{"formula": "C15 ZrW2(110)/cubic CdSe(110) contact", "xc": "r2SCAN+rVV10 with HSE06 band edges", "remark": "this method failed a lab check: a barrier's change between two metals on one substrate", "barrier height ΦBn [eV]": -0.34, "barrier height ΦBp [eV]": 1.73}
{"formula": "Mo_Ti at the TiSi(101)/Si(001) interface", "case": "1.69×10¹⁴ cm⁻²", "xc": "DFT-HSE06", "remark": "an idealized interface; the same calculation in r2SCAN failed its lab check", "electron barrier height [eV]": 0.52, "hole Schottky barrier height [eV]": 0.64}
{"formula": "rhombohedral Ni3C(01-12)/rhombohedral Ga2O3(10-11) contact", "xc": "r2SCAN+rVV10 with HSE06 band edges", "remark": "this method failed a lab check: a barrier's change between two metals on one substrate", "barrier height ΦBn [eV]": 1.13, "barrier height ΦBp [eV]": 3.51}
{"formula": "IrSi on Si(001), with segregated Se", "xc": "r2SCAN with HSE06 band edges", "remark": "this method failed its lab check", "barrier height ΦBn [eV]": 0.47, "barrier height ΦBp [eV]": 0.65}
{"formula": "RhSb on CdSe(000-1)", "xc": "r2SCAN with HSE06 band edges", "remark": "this method failed its lab check", "barrier height ΦBn [eV]": 0.33, "barrier height ΦBp [eV]": 1.09}
{"formula": "Hf0.4Zr0.6O2/SiGe interface", "xc": "r2SCAN with hybrid band edges", "remark": "a learned potential made the glass; this method failed its lab check", "CBO (Hf0.4Zr0.6O2 relative to SiGe) [eV]": 1.736, "VBO (SiGe relative to Hf0.4Zr0.6O2) [eV]": 3.017}
{"formula": "ErH2 on SiGe(110)", "xc": "r2SCAN with HSE06 band edges", "remark": "this method failed its lab check; 4f levels left out", "barrier height ΦBn [eV]": 0.58, "barrier height ΦBp [eV]": 0.46}
{"formula": "TaN0.24O2.14/1L WSe2 interface", "xc": "r2SCAN with hybrid band edges", "remark": "a learned potential made the glass; this method failed its lab check", "CBO (TaN0.24O2.14 relative to WSe2) [eV]": 0.10, "VBO (WSe2 relative to TaN0.24O2.14) [eV]": 2.92}
{"formula": "IrTe2/3C-SiC(001) Schottky contact", "xc": "r2SCAN with HSE06 band edges", "remark": "this method failed its lab check", "barrier height ΦBn [eV]": -0.01, "barrier height ΦBp [eV]": 2.23}
{"formula": "RhAs on Si(001)", "xc": "r2SCAN with HSE06 band edges", "remark": "this method failed its lab check", "barrier height ΦBn [eV]": 0.63, "barrier height ΦBp [eV]": 0.49}
{"formula": "Au3Cu on Si(110)", "xc": "r2SCAN with HSE06 band edges", "remark": "this method failed its lab check", "barrier height ΦBn [eV]": 0.64, "barrier height ΦBp [eV]": 0.47}
{"formula": "Fe2B on α-Ga2O3(0001)", "xc": "r2SCAN with HSE06 band edges", "remark": "this method failed its lab check", "barrier height ΦBn [eV]": 0.38, "barrier height ΦBp [eV]": 4.24}
{"formula": "delafossite PtCoO2(01-12)/tetragonal BaTiO3(110) contact", "xc": "r2SCAN+rVV10 with HSE06 band edges", "remark": "this method failed a lab check: a barrier's change between two metals on one substrate", "barrier height ΦBn [eV]": 0.20, "barrier height ΦBp [eV]": 3.09}
{"formula": "Zr_Ni at the NiSi(100)/Si(111) interface", "case": "1.3×10¹⁴ cm⁻²", "xc": "DFT-r2SCAN", "remark": "another sort of site lies lower; an idealized interface; this method failed its lab check", "electron barrier height [eV]": 0.36, "hole Schottky barrier height [eV]": 0.41}
{"formula": "orthorhombic TiSi(001)/cubic CdSe(110) contact", "xc": "r2SCAN+rVV10 with HSE06 band edges", "remark": "this method failed a lab check: a barrier's change between two metals on one substrate", "barrier height ΦBn [eV]": -0.21, "barrier height ΦBp [eV]": 1.60}
{"formula": "NbGa3/β-Ga2O3(100) Schottky contact", "xc": "r2SCAN with HSE06 band edges", "remark": "this method failed its lab check", "barrier height ΦBn [eV]": 0.72, "barrier height ΦBp [eV]": 3.46}